We ran RPBE on Tl2Ag2HfTe4 in P42/mcm (compare: mixture) and found that its bandgap computed using the RPBE functional is 1.08 eV.